polar orthorhombic (Pca21) HfO2 with Sc on 12.5% of the cation sites and compensating vacancies on 3.12% of the O sites ((111) film at +2% biaxial strain, one quasi-random Hf28Sc4O62 cell, uniform polarization reversal with oxygen crossing the cation planes, through Pbcm) was studied in r²SCAN (remark: not checked against measurements), where its switching barrier equals 164.8 meV per formula unit, its energy of the reversed state relative to the start, with the dopants left in place equals 0.8 meV per formula unit and its spontaneous polarization (half the charge switched along c) equals 68.4 μC/cm².
An O atom (bonded to 2 In and 2 Zn; 2.58 Å from the defect) at an O vacancy with one H 2.1 Å away (charge -1; as H on metal; the missing O was bonded to 2 Ga and 1 Zn; the metals nearest to the vacant site are Ga at 1.4 Å, Ga at 1.4 Å, Zn at 2.1 Å, In at 3.1 Å and Zn at 3.1 Å) in amorphous In-Ga-Zn oxide (In:Ga:Zn = 1:1:2) was studied in r²SCAN (remark: such values missed their lab check; a learned potential made the glass; metals trap two of the electrons, and in HSE06 such forms are almost never as stable as charge +1), where its quadrupole coupling C_Q of ¹⁷O equals 1.67 MHz and its field-gradient asymmetry η equals 0.35.
Within HSE06 ΔSCF on r2SCAN geometries, the O atom (of those within 4 Å) whose 1s level changes most at interstitial H (charge -1) in InGaZnO4 in the amorphous state (remark: not checked against measurements; a learned potential made the glass; without the cell's charged background, about 0.2 eV higher per unit of positive charge; some sites aren't minima in HSE06; some sites include a lasting rearrangement of the glass; most sites probably have a lower form) is found to have a core-level O 1s binding-energy shift (relative to its element's mean in the defect-free film, mean over 66 sites) of -0.32 eV, a core-level O 1s binding-energy shift (relative to its element's mean in the defect-free film, lowest of 66 sites) of -1.24 eV, a core-level O 1s binding-energy shift (relative to its element's mean in the defect-free film, highest of 66 sites) of 0.85 eV and a core-level O 1s binding-energy shift (relative to its element's mean in the defect-free film, mean over the 4 sites where it's bonded to 2 Ga and 1 Zn) of -0.35 eV.
A pair made of N incorporated on the C sublattice and a C antisite on the Si site (NC–CSi) in 4H-CSi (P6_3mc) (most stable configuration of each charge state) was studied in HSE (remark: not checked against measurements), where its lowest principal value of the elastic dipole (positive if it expands the crystal) (charge 0) equals -19.4 eV, its middle principal value of the elastic dipole (positive if it expands the crystal) (charge 0) equals -17.3 eV and its highest principal value of the elastic dipole (positive if it expands the crystal) (charge 0) equals 4.2 eV.
A C atom (bonded to 3 H and C; one of 4 alike) of intact adsorbed Hf(NEtMe)4 on surface-hydroxylated m-ZrO2(-111) (4.5 OH_br/nm²) (coverage 0.75 × 10¹⁴ cm⁻²) was studied in r2SCAN on r2SCAN+rVV10 geometries (remark: at best metastable, as a reacted form is lower; a bond of the surface opens), where its Bader charge of C (ground state) equals 0.08 e, its Bader charge of C (with the core hole, counting its charge) equals -1.09 e, its adsorbate's gain of Bader electrons with the core hole (which overstates the charge transfer) equals 0.16 and its range of the initial-state C 1s shifts over the like atoms (highest less lowest) equals 0.29 eV.
Within r2SCAN+rVV10, one CO2 molecule in borosilicate glass with four B to 15 Si (modelled as Si30B8O72) (at one cell's lowest site, centred 2.96 Å from the nearest atom of the undisturbed glass, closest contact O to B 2.79 Å, at rest) (remark: the glass is a bond-switching model) is found to have a harmonic wavenumber of the guest with the glass held still (highest mode) of 2410 cm-1, a harmonic wavenumber of the guest with the glass held still (2nd highest mode) of 1360 cm-1, a harmonic wavenumber of the guest with the glass held still (3rd highest mode) of 640 cm-1, a harmonic wavenumber of the guest with the glass held still (4th highest mode) of 630 cm-1, a harmonic wavenumber of the guest with the glass held still (5th highest mode) of 110 cm-1 and a harmonic wavenumber of the guest with the glass held still (6th highest mode) of 90 cm-1.
The reaction Ga-O-H* + SiH3(NiPr2) → Ga-O-SiH3* + HNiPr2 (next cycle's ligand exchange; following O-H* + GaMe3 → O-GaMe2* + CH4 and then O-GaMe2* + H2O → O-GaMe(OH)* + CH4 and then O-GaMe(OH)* + H2O → O-Ga(OH)2* + CH4; the grafted Ga is bonded to one O and one OH of the surface) on α-cristobalite SiO2(101) surface with 4.9 single silanol groups/nm² (1.63 nm² supercell) was studied in RPBE//r2SCAN+rVV10 (remark: not checked against measurements; the reference surface relaxed to a lower form; the starting fragment isn't quite the equation's), where its adsorption energy before reaction (negative if bound) equals 0.16 eV, its reaction energy (from the separated reactants to the separated products) equals -0.63 eV, its reaction energy (from the separated reactants to the adsorbed products, before desorption) equals -0.26 eV and its desorption energy of the gaseous product equals -0.37 eV.
the sublimation reaction 2 BiBr3(s) → Bi2Br6(g) (layered C2/m structure, 2 f.u. per primitive cell) was studied in rev-vdW-DF2 (remark: this method missed its lab check on differences between like compounds; probably too high, as the crystal has no thermal expansion or disorder), where its sublimation entropy at 298 K and 1 bar equals 236 J/(mol K).
Within HSE06 ΔSCF on r2SCAN+rVV10 geometries, a surface O atom (bonded to In, and to Sn of the adsorbate; accepting an H bond from O; 0.7 Å above the adsorbate-free surface's top heavy atom) beside the adsorbed product of the step O-H* + Sn(NMe2)4 → O-Sn(NMe2)3* + HNMe2 on hydroxylated bixbyite In2O3(111) surface with 3.4 bridging OH groups per nm² (coverage 0.56 × 10¹⁴ cm⁻²) (remark: its lab check passed, but had no case like this; the product may have lower forms) is found to have a core-level O 1s binding energy (from the vacuum level of the adsorbate-free surface, calibrated to one measured line) of 534.06 eV and a core-level O 1s binding-energy shift (relative to the substrate's own line) of 0.23 eV.
An O atom (bonded to C, and to Hf of the surface; O-C 1.27 Å, O-surface Hf 2.20 Å) of intact adsorbed dicobalt hexacarbonyl tert-butylacetylene on bare (-111) surface of monoclinic HfO2 (coverage 0.76 × 10¹⁴ cm⁻²) was studied in PBEsol ΔSCF on r2SCAN+rVV10 geometries (remark: its lab check passed, but had no case like this; at best metastable, as a reacted form is lower), where its core-level O 1s binding energy (from the vacuum level of the adsorbate-free surface, calibrated to one measured line) equals 536.55 eV and its core-level O 1s binding-energy shift (relative to the substrate's own line) equals 0.90 eV.
An O atom (bonded to 3 Ga; 2.58 Å from the defect) at an O vacancy with two H 3.9 and 4.1 Å away (charge 0; as two H on metals; the missing O was bonded to 3 Ga; the metals nearest to the vacant site are Ga at 2.1 Å, Ga at 2.1 Å, Ga at 2.8 Å, Ga at 2.9 Å and Ga at 2.9 Å) in non-crystalline In-Ga oxide of metal composition In:Ga = 1:5 was studied in LAK on r2SCAN geometries (remark: such values missed their lab check; a learned potential made the glass; includes a lasting rearrangement of the glass), where its quadrupole coupling C_Q of ¹⁷O equals 4.88 MHz.
Within rev-vdW-DF2, H2 adsorbed on the mixed aluminum/iridium-terminated (110) face of IrAl already covered with 8.8 chlorine atoms per square nanometer (surface cell area 1.02 nm²) (remark: this method missed its lab check on clean surfaces; it may split as it lands) is found to have a change in adsorption energy from the clean surface (positive if weaker) of -0.01 eV.